r2SCAN meta-GGA predicts that the (10-10) surface of Mo3CrN4 [P-3m1] (12.2 Å film) (remark: doubtful) has a DOS near E_F (about ±0.2 eV) of 0.552 states/eV per atom. DFT (PBE) predicts that the marcasite-type CoTe2(010) surface (9.4 Å slab) has a DOS near E_F (about ±0.2 eV) of 0.709 states/eV per atom and a degree of spin polarisation around E_F of -8.73 %. DFT (PBE) predicts that a (001) surface slab of WMo2 (t_film ≈ 13 Å, surface ∥ parent {110}_cubic) has a DOS near E_F (about ±0.2 eV) of 0.774 states/eV per atom. optB88-vdW gives YZrCl2 [R3m] a DOS near E_F (about ±0.2 eV) of 0.913 states/eV per atom and a mean Fermi speed of 0.955 10⁵ m/s. DFT (PBEsol) predicts that the RhCo(11-20) surface [P-6m2] (5.2 Å slab) (remark: doubtful) has a DOS near E_F (about ±0.2 eV) of 1.487 states/eV per atom. DFT (PBE) gives Si3C2Ge [Imm2] a DOS near E_F (about ±0.2 eV) of 0.128 states/eV per atom. DFT-LDA predicts that the face-centered cubic Rh(001) surface (23.0 Å slab) has a DOS near E_F (about ±0.2 eV) of 1.449 states/eV per atom. optB86b-vdW gives the PdCo2Si6(10-10) surface [P-3m1] (13.1 Å slab) a DOS near E_F (about ±0.2 eV) of 0.358 states/eV per atom. DFT (PBE) gives the C54 TiGe2(100) surface [Fddd] (3.8 Å slab) a DOS near E_F (about ±0.2 eV) of 0.691 states/eV per atom. DFT (PBE) predicts that the NiB(100) surface [Cmcm] (8.7 Å slab) has a DOS near E_F (about ±0.2 eV) of 0.402 states/eV per atom. r2SCAN meta-GGA gives the (11-20) surface of NbTaC [P3m1] (4.7 Å film) a DOS near E_F (about ±0.2 eV) of 0.782 states/eV per atom. DFT-LDA gives the β-Co(001) surface (15.6 Å slab) a DOS near E_F (about ±0.2 eV) of 1.254 states/eV per atom, a degree of spin polarisation around E_F of -68.53 % and a maximum atom-resolved spin moment of 1.780 μB. MS2 gives the Pd(111) surface [Fm-3m] (13.7 Å slab) a DOS near E_F (about ±0.2 eV) of 2.086 states/eV per atom. DFT (PBE) predicts that the Ti2N(11-20) surface [R-3m] (6.0 Å slab) has a DOS near E_F (about ±0.2 eV) of 1.031 states/eV per atom. DFT (PBEsol) predicts that the (110) surface of MgCu [P4mm] (4.4 Å film) (remark: doubtful) has a DOS near E_F (about ±0.2 eV) of 0.424 states/eV per atom. DFT (PBEsol) predicts that the HfZrSiGe(100) surface [Pmn2_1] (3.8 Å slab) has a DOS near E_F (about ±0.2 eV) of 0.660 states/eV per atom. DFT (PBEsol) gives the Ti5NbN6(100) surface [C2/m] (6.4 Å slab) a DOS near E_F (about ±0.2 eV) of 0.337 states/eV per atom. DFT (PBE) gives IrO2 [P42/mnm] a DOS near E_F (about ±0.2 eV) of 0.501 states/eV per atom. DFT-LDA gives the RuNi(100) surface [C2/m] (16.7 Å slab) a DOS near E_F (about ±0.2 eV) of 1.227 states/eV per atom. DFT-LDA predicts that the Ti3MoCN(010) surface [Imm2] (8.4 Å slab) has a DOS near E_F (about ±0.2 eV) of 0.852 states/eV per atom. DFT (PBE) predicts that MoPt2 [Immm] has a DOS near E_F (about ±0.2 eV) of 0.592 states/eV per atom and a mean Fermi speed of 5.455 10⁵ m/s. DFT (PBE) predicts that the (11-20) surface of In2PSb [R-3m] (4.0 Å film) has a DOS near E_F (about ±0.2 eV) of 0.293 states/eV per atom. PBE+D3 predicts that a 2D sheet of GeSSe [P2/m] (4L) has a DOS near E_F (about ±0.2 eV) of 0.110 states/eV per atom. DFT (PBEsol) predicts that the TaC(11-20) surface [P6_3/mmc] (5.6 Å slab) has a DOS near E_F (about ±0.2 eV) of 0.417 states/eV per atom.